Calculated properties

## lanthanum magnesium ruthenium germanide LaMgRu₂Ge₂ [#99]
DFT-r2SCAN results
La 5d projected DOS at the Fermi level (states/eV per La atom): 0.57
La 4f projected DOS at the Fermi level (states/eV per La atom): 0.068
Ru 4d projected DOS at the Fermi level (states/eV per Ru atom): 0.42
Ge 4s projected DOS at the Fermi level (states/eV per Ge atom): 0.021
Ge 4p projected DOS at the Fermi level (states/eV per Ge atom): 0.24

## BaIn₂Al intermetallic [#63]
DFT-r2SCAN results
Ba 5d projected DOS at the Fermi level (states/eV per Ba atom): 0.37
In 5s projected DOS at the Fermi level (states/eV per In atom): 0.062
In 5p projected DOS at the Fermi level (states/eV per In atom): 0.24
Al 3p projected DOS at the Fermi level (states/eV per Al atom): 0.19

## scandium iron ruthenium phosphide ScFeRuP₂ [#119]
DFT-r2SCAN results
Sc 3d projected DOS at the Fermi level (states/eV per Sc atom): 0.50
Fe 3d projected DOS at the Fermi level (states/eV per Fe atom): 0.82
Ru 4d projected DOS at the Fermi level (states/eV per Ru atom): 0.38
P 3p projected DOS at the Fermi level (states/eV per P atom): 0.11

## ScIr₂Ga₇ intermetallic [#139]
DFT-r2SCAN results
Sc 3d projected DOS at the Fermi level (states/eV per Sc atom): 0.75
Ir 5d projected DOS at the Fermi level (states/eV per Ir atom): 0.57
Ga 4s projected DOS at the Fermi level (states/eV per Ga atom): 0.050
Ga 4p projected DOS at the Fermi level (states/eV per Ga atom): 0.28

## Mn₄SiSb₂ [#140]
DFT-r2SCAN results
Mn 3d projected DOS at the Fermi level (states/eV per Mn atom): 0.56
Si 3p projected DOS at the Fermi level (states/eV per Si atom): 0.15
Sb 5s projected DOS at the Fermi level (states/eV per Sb atom): 0.019
Sb 5p projected DOS at the Fermi level (states/eV per Sb atom): 0.20

## yttrium iridium phosphide YIrP [#109]
DFT-r2SCAN results
Y 4d projected DOS at the Fermi level (states/eV per Y atom): 0.46
Ir 5d projected DOS at the Fermi level (states/eV per Ir atom): 0.46
P 3p projected DOS at the Fermi level (states/eV per P atom): 0.29

## UOs3B2 [P6/mmm]
DFT-r2SCAN results
U 6d projected DOS at the Fermi level (states/eV per U atom): 0.14
U 5f projected DOS at the Fermi level (states/eV per U atom): 0.81
Os 5d projected DOS at the Fermi level (states/eV per Os atom): 0.41
B 2p projected DOS at the Fermi level (states/eV per B atom): 0.036

## La₃Ir₂Zn₄ intermetallic [#12]
DFT-r2SCAN results
La 5d projected DOS at the Fermi level (states/eV per La atom): 0.91
La 4f projected DOS at the Fermi level (states/eV per La atom): 0.10
Ir 5d projected DOS at the Fermi level (states/eV per Ir atom): 0.33
Zn 3d projected DOS at the Fermi level (states/eV per Zn atom): 0.010

## W₄Mo intermetallic [#87]
DFT-r2SCAN results
W 5d projected DOS at the Fermi level (states/eV per W atom): 0.33
Mo 4d projected DOS at the Fermi level (states/eV per Mo atom): 0.41

## chromium palladium arsenide CrPd₅As [#123]
DFT-r2SCAN results
Cr 3d projected DOS at the Fermi level (states/eV per Cr atom): 1.33
Pd 4d projected DOS at the Fermi level (states/eV per Pd atom): 0.29
As 4s projected DOS at the Fermi level (states/eV per As atom): 0.084
As 4p projected DOS at the Fermi level (states/eV per As atom): 0.30

## Y3Mg3CuAgGa [P-6]
DFT-r2SCAN results
Y 4d projected DOS at the Fermi level (states/eV per Y atom): 1.25
Cu 3d projected DOS at the Fermi level (states/eV per Cu atom): 0.081
Ag 4d projected DOS at the Fermi level (states/eV per Ag atom): 0.051
Ga 4s projected DOS at the Fermi level (states/eV per Ga atom): 0.036
Ga 4p projected DOS at the Fermi level (states/eV per Ga atom): 0.38

## CaNi2Zn3 [P6/mmm]
DFT-r2SCAN results
Ca 3d projected DOS at the Fermi level (states/eV per Ca atom): 0.44
Ni 3d projected DOS at the Fermi level (states/eV per Ni atom): 0.48
Zn 3d projected DOS at the Fermi level (states/eV per Zn atom): 0.011

## barium rhodium antimonide Ba₅RhSb₂ [#55]
r2SCAN+rVV10 results
Ba 5d projected DOS at the Fermi level (states/eV per Ba atom): 0.22
Rh 4d projected DOS at the Fermi level (states/eV per Rh atom): 0.091
Sb 5s projected DOS at the Fermi level (states/eV per Sb atom): 0.001
Sb 5p projected DOS at the Fermi level (states/eV per Sb atom): 0.024

## calcium manganese phosphide CaMn₃P₂ [#12]
DFT-r2SCAN results
Ca 3d projected DOS at the Fermi level (states/eV per Ca atom): 0.17
Mn 3d projected DOS at the Fermi level (states/eV per Mn atom): 0.40
P 3p projected DOS at the Fermi level (states/eV per P atom): 0.070

## Ba₂Au₇Ga intermetallic [#115]
DFT-r2SCAN results
Ba 5d projected DOS at the Fermi level (states/eV per Ba atom): 0.33
Au 5d projected DOS at the Fermi level (states/eV per Au atom): 0.071
Ga 4s projected DOS at the Fermi level (states/eV per Ga atom): 0.056
Ga 4p projected DOS at the Fermi level (states/eV per Ga atom): 0.75

## Sr2MgPd4Al3 [P-4m2]
DFT-r2SCAN results
Sr 4d projected DOS at the Fermi level (states/eV per Sr atom): 0.43
Pd 4d projected DOS at the Fermi level (states/eV per Pd atom): 0.18
Al 3p projected DOS at the Fermi level (states/eV per Al atom): 0.61

## scandium tantalum nitride ScTaN₂ [#194]
DFT-r2SCAN results
Sc 3d projected DOS at the Fermi level (states/eV per Sc atom): 0.018
Ta 5d projected DOS at the Fermi level (states/eV per Ta atom): 0.002
N 2p projected DOS at the Fermi level (states/eV per N atom): 0.002

## V4Mo3Mn [P4/mmm]
DFT-r2SCAN results
V 3d projected DOS at the Fermi level (states/eV per V atom): 0.54
Mo 4d projected DOS at the Fermi level (states/eV per Mo atom): 0.40
Mn 3d projected DOS at the Fermi level (states/eV per Mn atom): 0.37

## Co2VAl [Fm-3m]
DFT-r2SCAN results
Co 3d projected DOS at the Fermi level (states/eV per Co atom): 0.19
V 3d projected DOS at the Fermi level (states/eV per V atom): 0.58
Al 3p projected DOS at the Fermi level (states/eV per Al atom): 0.10

## terbium titanium silicide TbTiSi [#129]
DFT-r2SCAN results
Tb 5d projected DOS at the Fermi level (states/eV per Tb atom): 0.51
Ti 3d projected DOS at the Fermi level (states/eV per Ti atom): 0.53
Si 3p projected DOS at the Fermi level (states/eV per Si atom): 0.097

## Pd₇SnAs₂Te₂ [#139]
DFT-r2SCAN results
Te 5p projected DOS at the Fermi level (states/eV per Te atom): 0.49

## kappa-Hf₉V₄S
DFT-r2SCAN results
Hf 5d projected DOS at the Fermi level (states/eV per Hf atom): 0.82
V 3d projected DOS at the Fermi level (states/eV per V atom): 1.16
S 3p projected DOS at the Fermi level (states/eV per S atom): 0.11

## LaNiRhGaAs [#129]
DFT-r2SCAN results
La 5d projected DOS at the Fermi level (states/eV per La atom): 0.78
La 4f projected DOS at the Fermi level (states/eV per La atom): 0.11
Ni 3d projected DOS at the Fermi level (states/eV per Ni atom): 1.15
Rh 4d projected DOS at the Fermi level (states/eV per Rh atom): 0.60
Ga 4s projected DOS at the Fermi level (states/eV per Ga atom): 0.062
Ga 4p projected DOS at the Fermi level (states/eV per Ga atom): 0.57

## barium bismuth nitride Ba₄Bi₂N [#139]
r2SCAN+rVV10 results
Ba 5d projected DOS at the Fermi level (states/eV per Ba atom): 0.12
Bi 6s projected DOS at the Fermi level (states/eV per Bi atom): 0.003
Bi 6p projected DOS at the Fermi level (states/eV per Bi atom): 0.96
N 2p projected DOS at the Fermi level (states/eV per N atom): 0.52

## AgCrOF4 [P-1]
r2SCAN+U results
Ag 4d projected DOS at the Fermi level (states/eV per Ag atom): 1.04
Cr 3d projected DOS at the Fermi level (states/eV per Cr atom): 0.29
O 2p projected DOS at the Fermi level (states/eV per O atom): 0.19
F 2p projected DOS at the Fermi level (states/eV per F atom): 0.15

## ScCuAg intermetallic [#129]
DFT-r2SCAN results
Sc 3d projected DOS at the Fermi level (states/eV per Sc atom): 0.52
Cu 3d projected DOS at the Fermi level (states/eV per Cu atom): 0.040
Ag 4d projected DOS at the Fermi level (states/eV per Ag atom): 0.020

## CrZn₂Al intermetallic [#123]
DFT-r2SCAN results
Cr 3d projected DOS at the Fermi level (states/eV per Cr atom): 0.52
Zn 3d projected DOS at the Fermi level (states/eV per Zn atom): 0.010
Al 3p projected DOS at the Fermi level (states/eV per Al atom): 0.24

## RhInSb [F-43m]
DFT-r2SCAN results
Rh 4d projected DOS at the Fermi level (states/eV per Rh atom): 0.40
In 5s projected DOS at the Fermi level (states/eV per In atom): 0.037
In 5p projected DOS at the Fermi level (states/eV per In atom): 0.25
Sb 5s projected DOS at the Fermi level (states/eV per Sb atom): 0.038
Sb 5p projected DOS at the Fermi level (states/eV per Sb atom): 0.45

## HfTi₃Al₂ intermetallic [#164]
DFT-r2SCAN results
Hf 5d projected DOS at the Fermi level (states/eV per Hf atom): 0.86
Ti 3d projected DOS at the Fermi level (states/eV per Ti atom): 1.38
Al 3p projected DOS at the Fermi level (states/eV per Al atom): 0.18

## barium cobalt nickel germanide Ba₂CoNi₄Ge₄ [#12]
DFT-r2SCAN results
Ba 5d projected DOS at the Fermi level (states/eV per Ba atom): 0.45
Co 3d projected DOS at the Fermi level (states/eV per Co atom): 0.73
Ni 3d projected DOS at the Fermi level (states/eV per Ni atom): 0.64
Ge 4s projected DOS at the Fermi level (states/eV per Ge atom): 0.037
Ge 4p projected DOS at the Fermi level (states/eV per Ge atom): 0.43

## La₃Ir₇Zn₂ intermetallic [#166]
DFT-r2SCAN results
La 5d projected DOS at the Fermi level (states/eV per La atom): 0.31
La 4f projected DOS at the Fermi level (states/eV per La atom): 0.049
Ir 5d projected DOS at the Fermi level (states/eV per Ir atom): 0.38
Zn 3d projected DOS at the Fermi level (states/eV per Zn atom): 0.014

## 1T-RhTe₂
r2SCAN+rVV10 results
Rh 4d projected DOS at the Fermi level (states/eV per Rh atom): 0.36
Te 5s projected DOS at the Fermi level (states/eV per Te atom): 0.015
Te 5p projected DOS at the Fermi level (states/eV per Te atom): 0.57